Computed values

unsupported (110) nanosheet comprising 16 cationic layers of orthorhombic Pca21-Hf0.5Zr0.5O2, [001] polar axis, Hf and Zr on alternating atomic planes, pristine surfaces; r2SCAN+rVV10 (remark: not checked against measurements); avg. cation Bader charge, cation layer no. 7 from surface, avg. of both faces: 2.67 e; avg. cation Bader charge, cation layer no. 8 from surface, avg. of both faces: 2.67 e